Task: estimate the B2GP-PLYP-D3(BJ)//ωB97X-D3(BJ) result for gaseous CMe (name: methylcarbon).
Answer: adiabatic electron affinity 0.47 eV

Task: estimate the transition-state theory on r2SCAN+rVV10 result for triisobutylaluminium adsorbed on clean Mo(110) surface (10 Pa gas pressure, 1.54 nm² cell).
Answer: log10 of the equilibrium fractional coverage by the intact molecule, ignoring reactions (250 °C) 0.0

Q: What does PBEsol (partly with r2SCAN force constants) + T-matrix and Boltzmann transport give for Co on Ga's site in wurtzite GaN (P63mc) (charge -1, 3 unpaired electrons, no free-carrier scattering, 1e20 defects/cm³, averaged over directions) (remark: the same calculation in r2SCAN missed its lab check on dopants that give free carriers; the defect's scattering is probably a little low; leaves out scattering by the defect's spin or reorientation)?
A: The lattice thermal conductivity at 200 K is 270 W/(m K), the lattice thermal conductivity at 400 K is 125 W/(m K) and the lattice thermal conductivity at 600 K is 82.3 W/(m K).

Q: What does HSE06 give for a defect pair of nitrogen on the oxygen site and nitrogen on the oxygen site in c-In₂O₃ (charge +3, spin 1/2, about C1 symmetry, nucleus: In with 5 O at 2.08 to 2.17 Å, 2.75 Å from the atom with the most spin) (remark: the isotropic part lacks core polarization)?
A: The principal ¹¹⁵In hyperfine value (smallest in size) is 18.9 MHz, the principal ¹¹⁵In hyperfine value (middle in size) is 19.3 MHz and the principal ¹¹⁵In hyperfine value (largest in size) is 26.7 MHz.